1. Ru2NiGeSi2 (space group P4/mmm), (110) surface, 8.4 Å film: DFT-PBEsol work function φ 4.87 eV
2. Al2BP3 (space group Cm), neutral B vacancy (site 2 of 2), 72-atom cell: DFT (LDA) maximum atom-resolved spin moment 0.161 μ_B
3. LaCoNiP2 (space group I-4m2): PET-OMat-S (machine-learned potential) C44 44.40 GPa, polycrystalline Poisson's ratio ν (Hill average) 0.331, vL (polycrystal) 5.006 km s⁻¹, S-wave velocity of the polycrystalline material 2.515 km s⁻¹, elastic Debye temperature θD 332.6 K
4. Li2Ti3O7 (space group P21/m), Ta substituting for Ti (site 3 of 3), 1 in 12: SOGGA (remark: doubtful) total spin magnetic moment of the cell 0.331 μ_B, maximum atom-resolved spin moment 0.075 μ_B
5. (110)-oriented NbMo2 surface (space group I4/mmm, #139), 11.2 Å film: BLYP (remark: doubtful) DOS near EF (about ±0.2 eV) 0.717 states/eV per atom
6. hexagonal ZrP, Nb substitutional on Zr (Nb_Zr), 1 in 16: DFT-r2SCAN substitution energy E_sub 1.41 eV
7. Tl4C2Se5S (space group P1, #1): mBEEF directional harmonic mean hole mass ⟨1/mh*⟩⁻¹ 1.101 mₑ
8. Mg2NiCu (space group Fm-3m, #225): MACE-MPA-0 (machine-learned potential) cell volume per atom 15.0 Å3/atom
9. ZrSnTeS3, Bi substitutional on S (Bi_S) (site 1 of 3) in a sheet, 1 in 18: BEEF-vdW (remark: doubtful) work function φ 5.40 eV
10. La2GaAl4Si (space group Amm2, #38): optB88-vdW (remark: doubtful) DOS near EF (about ±0.4 eV) 0.299 states/eV per atom
11. (001)-oriented ordered InAs0.6Sb0.4 surface (space group C2/m, #12), 13.1 Å film: DFT (LDA) (remark: doubtful: it includes the strain energy of another functional's geometry) surface formation energy 0.51 J/m²
12. Sr2Ir4SnSb3 (space group C222, #21), Cd substitutional on Sb (Cd_Sb) (5-fold site), 1 in 9: DFT-PBEsol substitution energy E_sub 1.59 eV
13. CoPtNiSi6 (space group P3m1), neutral Pt vacancy, 36-atom cell, from the pure elements: DFT-PBEsol formation enthalpy 3.01 eV
14. Si5C7 (space group Pmm2, #25), P substitutional on Si (P_Si) (site 4 of 5), 1 in 20: DFT-PBEsol DOS near EF (about ±0.4 eV) 0.113 states/eV per atom
15. (10-10)-oriented hexagonal close-packed Ba surface, 15.0 Å film: DFT-PBEsol DOS near EF (about ±0.2 eV) 1.794 states/eV per atom
16. Ba6PdN (space group C2/m), neutral Ba vacancy (14-fold site), 32-atom cell, from the pure elements: DFT-PBEsol formation enthalpy 1.04 eV
17. (010)-oriented FrCuAs surface (space group C2/m, #12), 8.3 Å film: optPBE-vdW work function φ 3.91 eV
18. Zr3Pd4Sb4 (space group I-42m, #121), neutral antisite Zr on the Sb sublattice (Zr_Sb) (site 1 of 2), 33-atom cell, from the pure elements: DFT (LDA) (remark: doubtful: it includes the strain energy of another functional's geometry) formation enthalpy 3.47 eV
19. AgTlS (space group Pnma, #62): DFT-HSE06 calculated VBM–CBM gap 1.03 eV
20. Ca2Mn2O2SSe (space group P1, #1), neutral Se-site vacancy (V_Se), 32-atom cell, from the pure elements: DFT-HSE06 formation enthalpy 3.91 eV
21. Cs4BeAsP (space group R3m, #160): DFT-r2SCAN S-wave velocity of the polycrystalline material 1.327 km s⁻¹, elastic Debye temperature θD 126.9 K
22. GdPtSi (space group I41md): PBEsol+SOC DOS near EF (about ±0.2 eV) 0.643 states/eV per atom, maximum atom-resolved spin moment 6.754 μ_B, magnitude of the largest atomic orbital magnetic moment 0.049 μ_B
23. Pt7Al (space group Fm-3m, #225), Ga substitutional on Al (Ga_Al), 1 in 4: DFT-r2SCAN cell parameter a 7.842 Å, ⟨dNN⟩ (dopant site, 12-fold coordination) 2.791 Å, relative change in volume per atom 0.148 %
24. TaNbW2 (space group P4/mmm), (110) surface, 9.1 Å film: HSEsol+SOC work function φ 4.92 eV
25. HfNbRh6 (space group P-6m2, #187), Ru substitutional on Rh (Ru_Rh) (site 2 of 2), 1 in 18: r2SCAN+SOC DOS near EF (about ±0.4 eV) 0.797 states/eV per atom
26. YPt2GaGe (space group P4/nmm, #129): SevenNet-l3i5 (machine-learned potential) (remark: doubtful: it relaxed to a cell whose proportions differ from the given one's by over 8%) cell volume per atom 18.6 Å3/atom
27. BeHg5Te6 (space group Cm, #8): r2SCAN+D3(BJ)-ATM calculated energy of the lowest unoccupied state relative to the highest occupied state 0.108 eV
28. Nb3Cu (space group P4/nmm, #129), neutral Nb-site vacancy (V_Nb) (next to 1 Cu and 13 Nb), 32-atom cell: HISS DOS near EF (about ±0.4 eV) 0.679 states/eV per atom
29. Ba3VO6 (space group Cmc21): r2SCAN+D3(BJ) maximum atom-resolved spin moment 0.513 μ_B
30. Y2SiGeO7 (space group P4_3, #78): DFT-r2SCAN electron effective mass m* 0.54 mₑ
31. (11-20)-oriented LuScO2 surface (space group R-3m, #166), 8.6 Å film: sX-LDA (remark: doubtful) work function φ 2.70 eV
32. Ag2HfCl6, Pb substituting for Ag in a sheet, 1 in 8: BEEF-vdW (remark: doubtful: it includes the strain energy of another functional's geometry) substitution energy E_sub 0.32 eV